Computed values

RhV₄S₈ (space group P1̄, #2)
functional: r2SCAN
Bader partial charge averaged over Rh sites: 0.57 e
Bader partial charge averaged over V sites: 1.53 e
Bader partial charge averaged over S sites: -0.84 e

Y₂MnAl₃ (space group R3̄m, #166)
functional: r2SCAN
B_0: 79 GPa

PtAsS₄ (space group C2/m, #12)
functional: r²SCAN+rVV10
plasma frequency ω_p: 1.93 eV
root-mean-square Fermi velocity: 2.28 ×10⁵ m/s
ρ_0 × λ: 31.9 ×10⁻¹⁶ Ω m²
minimum plasma energy ħω_p: 0.94 eV
maximum Drude plasma frequency: 2.98 eV
ρ × λ (best axis): 14.0 ×10⁻¹⁶ Ω m²

Li₃PuS₃ (space group R3̄, #148)
functional: r2SCAN
electron effective mass: 13.00 m_e

YbFe₂O₄ (space group C2/m, #12)
functional: r²SCAN+U
plasma frequency ω_p: 1.49 eV
root-mean-square Fermi velocity: 1.11 ×10⁵ m/s
ρ_0 × λ: 40.1 ×10⁻¹⁶ Ω m²
minimum plasma energy ħω_p: 0.19 eV
maximum Drude plasma frequency: 2.54 eV
ρ × λ (best axis): 15.5 ×10⁻¹⁶ Ω m²

Sr₂Cu₃GaAl₄ (space group P4̄m2, #115)
functional: r2SCAN
formation energy from the elements: -0.28 eV atom⁻¹

Rb₂HgF₅ (space group C2/c, #15)
functional: r2SCAN
formation energy from the elements: -2.18 eV atom⁻¹

C10H16MnO9S (space group P21)
functional: r²SCAN+rVV10
Weiss temperature: -1.4 K

VRh5In4 (space group P4/mmm)
functional: r2SCAN
V 3d projected DOS at the Fermi level (states/eV per V atom): 1.30
Rh 4d projected DOS at the Fermi level (states/eV per Rh atom): 0.58
In 5s projected DOS at the Fermi level (states/eV per In atom): 0.024
In 5p projected DOS at the Fermi level (states/eV per In atom): 0.19

ScAm₂TaO₆ (space group P2₁/c, #14)
functional: r2SCAN
modulus of the tantalum nuclear quadrupole coupling e²Qq/h: 325 MHz
highest Ta NQR frequency: 66.6 MHz

Cs₂KIrF₆ (space group Fm3̄m, #225)
functional: r²SCAN shifted to the HSE06 gap
RI (long-wavelength limit): 1.56
optical dielectric constant: 2.43
n at 589 nm: 1.57
Abbe number V_d: 78
direct absorption onset at α = 1 μm⁻¹: 7.45 eV
theoretical offset of the absorption onset above the band gap: 2.75 eV

Sr2MgIn3Al4 (space group P-4m2)
functional: r2SCAN
volume per atom: 25.1 Å^3/atom